First-principles data

crystal; space group; case; theory; remark; result
Au2CuIn2Sn intermetallic; R3m, No. 160; neutral copper antisite on the gold site (CuAu) (next to 1 Cu, 4 In and 3 Sn), 24-atom cell; DFT-PBEsol; -; mean density of states in a window of roughly ±0.4 eV centred on E_F 0.358 states/eV per atom
Zr2Pd9Ga; P4/mmm; Ta substituting for Zr, 1 in 4; DFT-HSE06; -; substitution energy 1.45 eV
Ga3PAs2; C2221, No. 20; neutral phosphorus antisite on the arsenic site (PAs) (site 2 of 2), 24-atom cell, from the pure elements; DFT (LDA); doubtful: it includes the strain energy of another functional's geometry; formation energy E_f -0.07 eV
CaAlSi (calcium aluminum silicide); I41md, No. 109; germanium at the silicon position (GeSi), 1 in 10; MS0; doubtful: it includes the strain energy of another functional's geometry; substitution energy -0.25 eV